At the LDA level, ordered Hf₀.₂₅Zr₀.₂₅Ti₀.₅Te₂ (P2/m) (1/1 superlattice) (remark: doubtful: the k-mesh, or the interpolation on it, may be too coarse) shows a density of states within about 0.4 eV of the Fermi level of 0.468 states/eV per atom.
According to PBEsol, PtNiNb₂Ge₂ (P2₁/c) (2/2 superlattice) has a formation energy of -0.59 eV per atom.
At the GAM level, WNi₄CoFe₂ (P4/mmm) (2/2 superlattice) shows a calculated band gap of 0.00 eV.
At the optPBE-vdW level, NbScCN (P-6m2) (2/2 superlattice) (remark: doubtful: it includes the strain energy of another functional's geometry) shows a formation energy of -1.20 eV per atom.
At the r²SCAN level, GaPtCoMn (F-43m) shows a magnetic moment of 1.27 μB per atom.
According to PET-OMat-S (machine-learned potential), RhCaSiN (P4/nmm) has a formation energy of -1.08 eV per atom.
At the MGGAC level, Zn₂NiCoSc₂ (Pmma) (1/1 superlattice) shows a density of states within about 0.4 eV of the Fermi level of 0.766 states/eV per atom.
At the PBEsol level, GaCo₃ (I4/mmm) shows a volume of 11.1 Å³ per atom.
According to PET-OMAD-S (machine-learned potential), MgZr2In (P4/mmm) has an elastic constant C44 of 72.76 GPa, a Poisson's ratio (Hill average) of 0.316, a longitudinal speed of sound in a polycrystal of 4.495 km/s, a transverse speed of sound in a polycrystal of 2.332 km/s and an elastic Debye temperature of 281.6 K.
According to PBEsol, Cr₂P (dichromium phosphide) (Fm-3m) has a formation energy of -0.09 eV per atom.
According to WC, PdPbSe (Pca21) has a density of states within about 0.4 eV of the Fermi level of 0.346 states/eV per atom.
At the vdW-DF2 level, FeAlLa₂O₆ (Fm-3m) (1/1 superlattice) shows a density of states within about 0.4 eV of the Fermi level of 0.372 states/eV per atom, a spin polarisation near the Fermi level of -92.82 % and a largest spin moment on one atom of 0.844 μB.
According to PBEsol, Ga₇MgSr₂ (P-4m2) has a volume of 21.3 Å³ per atom.
According to optB88-vdW, SnAuCu (I4/mmm) has a density of states within about 0.4 eV of the Fermi level of 0.311 states/eV per atom.
Measurements on BaO (rock salt, Fm-3m) find a density of 5.992 g/cm³ (298 K, X-ray density). At the HSE06 level, B8 barium monoxide shows a lattice constant a of 3.782 Å, a lattice constant c of 6.595 Å, a density of 6.234 g/cm³, a mean distance to the nearest neighbour of 2.736 Å and a mean distance from Ba to its 6 nearest neighbours of 2.736 Å.
At the PET-OMat-S (machine-learned potential) level, Co₂Rh₂RuAg (Pmm2) (1/1 superlattice) shows an elastic Debye temperature of 383.0 K.